Simulation summary

| Crystal | System | Method | Remark | Result |
|---|---|---|---|---|
| the gas-phase dissociative ionization e⁻ + MoPhF5 → MoF5 + Ph⁺ + 2 e⁻ | - | B2GP-PLYP-D3(BJ)//ωB97X-D3(BJ) | not checked against measurements | thermochemical threshold Eth(0 K) 9.82 eV |
| non-crystalline In-Zn oxide of metal composition In:Zn = 1:3 | Zn atom (neighbours O at 1.93, 1.95 and 2.07 Å; H at 1.77 Å; nearest metal Zn at 2.96 Å; 1.77 Å from the defect) at an O vacancy holding one H (charge +1; as H on metal; the missing O was bonded to 3 In and 1 Zn; nearest metals Zn at 2.0 Å, In at 2.1 Å, In at 2.2 Å, In at 2.7 Å and Zn at 2.8 Å) | LAK ΔSCF on r2SCAN geometries | not checked against measurements; a learned potential made the glass; without the cell's charged background, about 0.2 eV higher per unit of positive charge | XPS chemical shift ΔEb of the Zn 2p level relative to its mean in the defect-free film 0.18 eV |
| non-crystalline In-Ga oxide of metal composition In:Ga = 1:1 | O atom (of a hydroxyl; neighbours Ga at 1.96 Å (which has 5 O), In at 2.09 Å (6 O); H at 1.008 Å; 1.01 Å from the defect) at interstitial H (charge +1; as a hydroxyl; nearest metals Ga at 2.5 Å, Ga at 2.7 Å, In at 2.7 Å, In at 2.7 Å and Ga at 2.8 Å), 1 eV broadening, energy scale calibrated to ZnO's measured peak | r2SCAN with a full core hole | such values missed their lab check; a learned potential made the glass | O K-edge absorption threshold (taken at a cross-section of 0.25 Mb) 533.18 eV; intensity-weighted mean energy of the O K-edge absorption (528–548 eV) 539.74 eV; O K-edge NEXAFS peak position (1st of 2) 534.7 eV; O K-edge NEXAFS peak energy (2nd peak out of 2) 539.5 eV |
| one Sb atom filling a single Ni vacancy 0.5 Å beneath the Ni/Si-terminated (111) facet of NiSi | axes b < a < c | BEEF-vdW on rescaled rev-vdW-DF2 geometries | the same calculation in rev-vdW-DF2 missed its lab check on pure metals; a host atom moved far off its site; metastable, as the impurity lies lower away from the site; reference state: metastable, as a structure with a displaced host atom lies over 1 eV lower | energy of segregation from the corresponding site 4.0 Å deep to this site (negative if favorable) -3.33 eV |
| gas-phase proton-transfer reaction SiH(CH3)3 + HCOOH → SiH(CH3)2(OCHO) + CH4 | - | CCSD(T)//ωB97X-D3(BJ) | - | reaction enthalpy ΔHr (298 K) -103.6 kJ/mol |
| amorphous In-Ga-Zn-O (In:Ga:Zn = 2:2:1) | Zn atom (bonded to 4 O at 1.92 to 2.05 Å), defect-free, quenched sample 7 | r2SCAN | such values missed their lab check; a learned potential made the glass; the sign means little, as η is near 1 | C_Q (e²qQ/h) of ⁶⁷Zn -21.5 MHz; ηQ 0.95 |
| amorphous InGaZnO4 | O atom (bonded to 1 In, 1 Ga and 1 Zn; 2.93 Å from the defect) at an O vacancy (charge 0; the missing O was bonded to 1 In, 2 Ga and 1 Zn; nearest metals In at 1.6 Å, Zn at 2.0 Å, Ga at 2.3 Å, Ga at 2.5 Å and Ga at 2.8 Å) | LAK on r2SCAN geometries | such values missed their lab check; a learned potential made the glass | ¹⁷O quadrupole coupling C_Q (eQV_zz/h) 4.34 MHz |
| amorphous SiO2 with 4.1 OH per nm² | reaction O-H* + HfCp2Cl2 → O-Hf(C5H5)2Cl* + HCl (HfCp2Cl2 = dichlorobis(cyclopentadienyl)hafnium) at a full inhibitor layer of acetic acid (bound by AcOH + OH* → C2H3O2* + H2O; 3.4 per nm²), 1.45 nm² cell, gas at 10 Pa | transition-state theory on HSE06-D3(BJ)//r2SCAN+rVV10 | not checked against measurements; a spectator ligand has slipped on or left its metal; an unconfirmed saddle; one patch of a glass that a learned potential made; the slab has a lower form; with estimated vibrations | log10(net TOF / s⁻¹) at 150 °C, without competing reactions -26.1; log10(net TOF / s⁻¹) at 250 °C, without competing reactions -21.8; log10(net TOF / s⁻¹) at 350 °C, without competing reactions -18.8 |